Q: What does r²SCAN give for CrCu24S32Sn3W4 in I-42m?
A: The formation energy per atom is -0.45 eV per atom.